Computed values

compound; system; method; remark; XPS chemical shift ΔEb of the Zn 2p level relative to its mean in the defect-free film [eV]
amorphous In-Zn oxide (In:Zn = 1:5); "Zn atom (neighbours O at 1.90, 1.95, 1.97 and 2.04 Å; nearest metal Zn at 2.68 Å), defect-free, quenched sample 6"; LAK ΔSCF on r2SCAN geometries; "not checked against measurements; a learned potential made the glass"; -0.24